When Rh2Cu4Al in C2/m is calculated with DFT (LDA), the computed band gap is 0.00 eV.